Benchmark for cubic perovskite RbMnCl3

Néel temperature
- calculated, r2SCAN+U fit to orders, Monte Carlo: 91 K
- calculated, r2SCAN+U: 91 K
- calculated, r2SCAN+U+rVV10 fit to orders, Monte Carlo: 103 K
- measured: 112.5 K (cubic, high-pressure phase)

Lattice constant a
- calculated, DFT (PBEsol): 4.951 Å
- calculated, r2SCAN meta-GGA: 5.029 Å
- measured: 5.058 Å (cubic perovskite, high-pressure phase quenched to ambient conditions)

Curie-Weiss temperature
- calculated, r2SCAN+U fit to orders: -165 K
- calculated, r2SCAN+U+rVV10 fit to orders: -187 K
- calculated, r2SCAN+U: -165 K
- measured: -263 K (cubic, high-pressure phase)